Calculated properties

MgCdS2 [R3m], (0001) biaxial strain, ε = +1.5%
functional: LDA
elastic strain energy: 3.226 meV/atom
mean biaxial stress (tension positive): 1.586 GPa

HgTe [P4_2/mnm], (001) biaxial strain, ε = +1.5%
functional: SevenNet-0 (machine-learned potential)
elastic strain energy: 1.713 meV/atom
mean biaxial stress (tension positive): 0.471 GPa

SiGe3O8 [P-4], +2.4% biaxial strain in the (001) plane
functional: PBEsol
elastic strain energy: 2.057 meV/atom
mean biaxial stress (tension positive): 0.879 GPa

Cs2ZnF5 [P4/mmm], -1% biaxial strain in the (001) plane
functional: r²SCAN
elastic strain energy: 0.318 meV/atom
mean biaxial stress (tension positive): -0.303 GPa

InAl2P3 [Imm2], (001) biaxial strain, ε = +2.4%
functional: r²SCAN
elastic strain energy: 9.341 meV/atom
mean biaxial stress (tension positive): 2.774 GPa

Hf2ZrS6 [Cm], +1% uniaxial strain parallel to [100]
functional: PET-OMAD-S (machine-learned potential)
elastic strain energy: 0.665 meV/atom
uniaxial stress (tension positive): 0.999 GPa

Cd2Zn3Se3Te2 [R3m], +0.5% biaxial strain in the (11-20) plane
functional: PBEsol
elastic strain energy: 0.368 meV/atom
mean biaxial stress (tension positive): 0.447 GPa

Ba2LaTaO6 [R-3], (0001) biaxial strain, ε = -1%
functional: PBEsol
elastic strain energy: 2.206 meV/atom
mean biaxial stress (tension positive): -2.210 GPa